{"formula": "Cl diffusion along the Σ11 (113)[1-10] symmetric tilt grain boundary in fcc Rh", "xc": "RPBE", "remark": "the same calculation in r2SCAN missed its lab check", "energy of the substitutional Cl above the most stable state of Cl there [eV]": 0.00, "energy of the pair of substitutional Cl and a vacancy on Rh sites above the most stable state of Cl there [eV]": 0.46, "energy of the Cl interstitial or interstitialcy above the most stable state of Cl there [eV]": 1.64}